Calculated properties

[HSE] Cs2Ti2TeSe3 (space group P1): shear modulus (Hill average) = 5.80 GPa, Young's modulus (Hill average) = 15.07 GPa, largest spin moment on one atom = 0.909 μB, energy of mixing from CsTiTe2 and CsTiSe2 in the C2/c structure = 2.169 meV/atom, Poisson's ratio (Hill average) = 0.299, longitudinal speed of sound in a polycrystal = 2.272 km/s
[v2-sregTM] Zr₃S₂Te₄ (space group P3m1): density of states within about 0.4 eV of the Fermi level = 0.266 states/eV per atom
[HISS] ordered Sr₀.₅Ca₀.₅O₂ (space group C2/m): calculated smallest direct gap = 5.559 eV, hole mass (harmonic mean over directions) = 1.282 m_e
[GGA-PBEsol] Sn₂Mn₃ (space group R3̄m) (remark: not the ground state): density of states within about 0.2 eV of the Fermi level = 1.084 states/eV per atom, spin polarisation near the Fermi level = 38.94 %, shear modulus (Hill average) = 50.29 GPa, Young's modulus (Hill average) = 132.3 GPa, elastic constant C11 = 217.8 GPa, elastic constant C12 = 102.2 GPa